Task: estimate the optB86b-vdW result for orthorhombic Cr2 O5 Sr2 (Pmmm, no. 47) (collinear AFM, moments changing sign from one (001) plane to the next) (remark: doubtful).
Answer: average DOS within approximately ±0.2 eV of the Fermi level 0.523 states/eV per atom, spin polarization near EF -22.48 % and largest on-site spin moment 2.522 Bohr magnetons